Computed values

## monoclinic Sr(H2PO2)2 (C2/c)
r²SCAN+rVV10 results
mass per unit volume: 2.73 g/cc
energy relative to competing phases: 44 meV atom⁻¹
energy of cohesion: 4.36 eV/atom

## KGe2N3 (Cmc21), (110) surface
r²SCAN+rVV10 results
specific surface energy: 1.09 J/m^2

## LiAl5S8 (P-42m)
DFT (r2SCAN) results
cell volume per atom: 21.2 A^3/atom

## tetragonal Mn2Fe5Al (P4/mmm), (112) slab
DFT (r2SCAN) results
specific surface energy: 2.21 J/m^2

## tetragonal AgIn3As2S2 (P-4m2)
DFT (r2SCAN) results
shear modulus of elasticity: 21 GPa
E: 56 GPa

## orthorhombic Ag3SbO4 (C222_1)
r²SCAN+rVV10 results
magnetic moment per atom: 0.00 μ_B/atom

## cubic PdSn (Pm-3m)
the RPA on formation and cohesion (on r²SCAN's orbitals) results
atomisation energy per atom within the random phase approximation (RPA): 3.85 eV/atom

## rhombohedral Y3MoO6 (R-3)
r²SCAN+DMFT at 600 K, paramagnetic results
largest unscreened (instantaneous) local moment along one axis within DMFT: 2.93 Bohr magnetons
maximum persistent local magnetic moment along one axis in the paramagnetic state (DMFT): 2.78 Bohr magnetons
DMFT band gap in the paramagnetic phase: 1.76 eV

## orthorhombic Sr3AlAs3 (Cmce)
hybrid DFT (HSE06) results
E: 63.4 GPa
shear modulus of elasticity: 25 GPa
bulk modulus: 46 GPa
Ranganathan–Ostoja-Starzewski index of elastic anisotropy: 0.11

## FeSbS (P21/c)
r²SCAN+rVV10 results
shear modulus of elasticity: 108 GPa
E: 255 GPa

## monoclinic Cu2Ga2Te3S (C2)
DFT (r2SCAN) results
cell volume per atom: 24.9 A^3/atom

## rhombohedral V8Co (R-3), (3-2-12) slab
DFT (r2SCAN) results
workfunction: 3.93 eV

## tetragonal MnIn3 (P4_2/mnm)
DFT (r2SCAN) results
magnetic moment per atom: 0.00 μ_B/atom

## cubic RhZn (Pm-3m)
DFT (r2SCAN) results
compression modulus: 196 GPa

## CdZnTeSe (R3m), (11-20) surface
r²SCAN+rVV10 results
specific surface energy: 0.45 J/m^2

## monoclinic Bi2InSe4I (C2/m)
HSE06, with r²SCAN's spin-orbit correction results
calculated band-gap energy (Eg) in the PV cell: 1.34 eV

## orthorhombic RaSbO2I (Cmcm), (130) slab
r²SCAN+rVV10 results
specific surface energy: 0.40 J/m^2

## tetragonal In3AlP4 (I-42m)
r²SCAN+rVV10 results
shear modulus of elasticity: 38 GPa
E: 97 GPa

## orthorhombic La3AlO6 (Cmc2_1)
hybrid DFT (HSE06) results
calculated Eg (direct): 5.85 eV
calculated SOC-corrected band gap: 5.79 eV

## monoclinic Ag2In2GeS6 (Cc)
DFT (r2SCAN) results
shear modulus of elasticity: 17 GPa
E: 45 GPa

## SrZr(BO3)2 (R-3)
DFT (r2SCAN) results
cell volume per atom: 12.2 A^3/atom

## rhombohedral SiPo (R3m)
hybrid DFT (HSE06) results
calculated bandgap energy: 0.00 eV

## orthorhombic Pb5Bi2S8 (Cmcm)
r²SCAN+rVV10 results
ΔHf: -0.59 eV/atom

## Sr3CrSe5 (P63/mcm)
DFT (r2SCAN) results
ΔHf: -1.72 eV/atom

## monoclinic SiSeS (C2/m)
r²SCAN+rVV10 results
mass per unit volume: 2.93 g/cc
energy relative to competing phases: 15 meV atom⁻¹
energy of cohesion: 4.15 eV/atom
experiment: SiSeS (phase not stated): density 2.67 g/cm³ (orthorhombic, shock-synthesised, X-ray density)

## triclinic Y5V2O12 (P-1), (1-10) slab
r²SCAN+U results
specific surface energy: 1.25 J/m^2

## Ba2FeUO6 (Fm-3m)
DFT (r2SCAN) results
ΔHf: -3.03 eV/atom

## orthorhombic SrLaAu3 (Cmcm)
DFT-PBEsol results
mass per unit volume: 10.50 g/cc
energy relative to competing phases: 32 meV atom⁻¹
N(EF): 0.50 per eV per atom

## triclinic Fe11O12 (P-1)
r²SCAN+U results
shear modulus of elasticity: 68 GPa
E: 180 GPa

## hexagonal BN (P6_3/mmc)
DFT (r2SCAN) results
ΔHf: -1.38 eV/atom
experiment: formation enthalpy -254.4 kJ/mol (hexagonal, 298 K)

## hexagonal Ti3InC2 (P6_3/mmc)
DFT (r2SCAN) results
cell volume per atom: 13.4 A^3/atom

## chalcopyrite CdGeP2 (I-42d), (116) surface
r²SCAN+rVV10 results
specific surface energy: 0.92 J/m^2